Calculated properties

| formula | theory | result |
|---|---|---|
| YPd3(100) (Pm-3m)/BaTiO3(100) (P4mm) junction | r2SCAN+rVV10 | minimum interfacial distance 2.57 Å; interfacial dipole energy -0.487 eV |
| ZnSe(110) (F-43m)/ZnGa2O4(100) (Fd-3m) junction, lattice match 3 | r2SCAN+rVV10 | minimum interfacial distance 1.85 Å |
| Fd-3m TiW(100) [bcc (100)] on Fm-3m CaS(100) | r2SCAN+rVV10 | minimum interfacial distance 2.57 Å; interfacial dipole energy 1.48 eV |
| Cr3C(011) (Pnma)/BiOF(001) (P4/nmm) junction | r2SCAN+rVV10 | minimum interfacial distance 1.95 Å; interfacial dipole energy 0.691 eV |